Computed values

According to RPBE, the O-doped Σ7(111) twist grain boundary in fcc Cu (one segregated atom for every 1.16 nm² of boundary) (remark: the same calculation in r2SCAN missed its lab check) has a lowest segregation energy, referenced to an interstitial site in bulk Cu (negative values favour segregation) of -0.67 eV.